Ca2NCl (R-3m) was studied in r²SCAN, where its modulus of elasticity in shear equals 44 GPa and its Young's modulus (Y) equals 107 GPa.
Ni3 Si5 Tb2 (Ibam) was studied in r²SCAN, where its atomic volume equals 14.9 A^3/atom.